First-principles data

barium hydride iodide [P4/nmm], sheared by +1.12% between the [100] and [001] axes by LDA => mean electron effective mass 0.45 electron masses
ordered AlSb0.75P0.25 [P-43m], ε = +3% along [111], all other strain components zero by WC => mean electron effective mass 0.20 electron masses
ordered SrZr0.5Ti0.5O3 [Amm2], at 4 GPa by LDA+U (remark: doubtful) => mean electron effective mass 2.09 electron masses
Sc4N3F3 [C2], uniaxial [100] strain of +2% by GGA-PBE => mean electron effective mass 1.86 electron masses
B1 calcium telluride by GGA-PBE => mean electron effective mass 0.36 electron masses
ZrPtS4 [P-1] by PBE+D3(BJ) => mean electron effective mass 0.90 electron masses
scandium tantalate [P2_1], biaxially strained by +3% in the (100) plane by GGA-PBEsol => mean electron effective mass 1.55 electron masses
rock-salt silver bromide, biaxially strained by +1% in the (111) plane by GFN1-xTB (tight binding) => mean electron effective mass 0.61 electron masses [measured: unstrained AgBr (Fm-3m): electron mass = 0.289 m_e (polaron mass, low temperature, cyclotron resonance)]
YScGa4N6 [Cm], (100) biaxial strain, ε∥ = +1.6%, ε⊥ = 0 by LDA => mean electron effective mass 0.40 electron masses
ordered Ga0.5Al0.5P [R3m], at 1.5 GPa by GGA-PBEsol (remark: doubtful: the k-points may have missed a band edge, or a crossing of bands) => mean electron effective mass 0.39 electron masses
MgZnSe2 [Cm], +1.2% uniaxial strain along [001] by GGA-PBE => mean electron effective mass 0.14 electron masses
In2GaYN4 [Pm], at 3 GPa by LDA => mean electron effective mass 0.12 electron masses
K6NbVSe8 [R3] by GGA-PBEsol => mean electron effective mass 1.22 electron masses
ordered ZnGeAs0.5P1.5 [C2], at 3 GPa by r²SCAN => mean electron effective mass 0.37 electron masses
MgCdZnTe3 [P3m1], biaxially strained by +0.5% in the (0001) plane by GGA-PBE => mean electron effective mass 0.10 electron masses
ordered Sn0.5Ge0.5S2 [P-3m1] by rev-vdW-DF2 => mean electron effective mass 0.39 electron masses
wurtzite silicon carbide, biaxially strained by -1.2% in the (10-10) plane by GFN1-xTB (tight binding) => mean electron effective mass 0.54 electron masses [measured: unstrained SiC (phase not stated): electron mass = 0.6 m_e (mean value)]
cubic aluminum fluoride, biaxially strained by -2% in the (001) plane by GGA-PBEsol => mean electron effective mass 0.57 electron masses
GaIn3O6 [Cm], +2.4% biaxial strain in the (001) plane by GGA-PBE => mean electron effective mass 0.17 electron masses
LaSnAlTiO6 [F-43m] by AM05 => mean electron effective mass 1.39 electron masses
mercurous bromide [I4/mmm] by rev-vdW-DF2 => mean electron effective mass 0.32 electron masses
cadmium selenate [F-43m], at 1.5 GPa by LDA => mean electron effective mass 0.35 electron masses
M'-yttrium tantalate, biaxially strained by -2.25% in the (001) plane by GGA-PBEsol => mean electron effective mass 1.79 electron masses
HfZrTi2O8 [P422], -1.5% uniaxial strain along [110] by SCAN => mean electron effective mass 3.35 electron masses
ordered AlSe0.75S0.25, atomically thin sheet by PBE+D3(BJ) (remark: doubtful) => mean electron effective mass 0.47 electron masses
ordered RbCuSe0.5Te0.5 [P4mm] by GGA-PBEsol => mean electron effective mass 0.10 electron masses
CaSnMoO6 [P312] by r²SCAN => mean electron effective mass 0.87 electron masses
BaSrCaMgSi2O8 [P3m1], -3% uniaxial strain along [0001] by GGA-PBE => mean electron effective mass 0.43 electron masses
ordered Cd0.25Mg0.25Zn0.5Se [P-42m], (110) biaxial strain, ε∥ = +2.4%, ε⊥ = 0 by GGA-PBE => mean electron effective mass 0.10 electron masses
ordered Cd0.75Zn0.25S [Cm], uniaxial [100] strain of -1.2% by r²SCAN => mean electron effective mass 0.17 electron masses
ordered K0.5Li0.5O4I [R-3m] by GGA-PBEsol => mean electron effective mass 0.54 electron masses
CsKHCl [P4mm], -1.2% uniaxial strain along [001] by r²SCAN => mean electron effective mass 0.88 electron masses